DFT results

Compound	Space group	System	Method	Result
Al1 Ba1 O6 Sr1 Ta1	F-43m	-	DD-r2SCANH with spin-orbit coupling	smallest vertical gap relative to the band gap Eg, both from DD-r2SCANH 0.00 eV
Bi1 In2 Pt3	P6/mmm	-	r2SCAN+rVV10	enthalpy of formation -0.30 eV/atom
Al1 Pd6	R-3m	-	r2SCAN	density ρ 10.66 g/cc; E_compound − E_competing phases 78 meV per atom; E_coh 4.35 eV/atom; density of states at the Fermi level 0.82 per eV per atom
Be1 Cd1 Te2	I-42d	neutral tellurium vacancy	r2SCAN+rVV10	total magnetic moment change ΔM upon vacancy formation 0.00 μ_B